DFT results

With r2SCAN, we obtain for tetragonal BaIn₂La₅ (space group P4/mmm, tetragonal) a theoretical density of 6.41 g cm⁻³, a signed distance to the hull of all other phases (positive above) of 47 meV atom⁻¹, a cohesive energy (E_coh) of 3.65 eV/atom and an electronic DOS g(EF) of 1.03 per eV per atom.
Calculations on KTe2O6 (space group R-3m) with r2SCAN yield a theoretical density of 4.69 g cm⁻³ and a cohesive energy (E_coh) of 3.74 eV/atom.
With r2SCAN, we obtain for TbNbO4 (space group I41/amd) a theoretical density of 5.95 g cm⁻³ and a signed distance to the hull of all other phases (positive above) of 121 meV atom⁻¹.
Calculations on Pt5HgZn4 (space group Cmcm) with r2SCAN yield a theoretical density of 15.92 g cm⁻³, a signed distance to the hull of all other phases (positive above) of 24 meV atom⁻¹, a cohesive energy (E_coh) of 3.96 eV/atom and an electronic DOS g(EF) of 0.22 per eV per atom.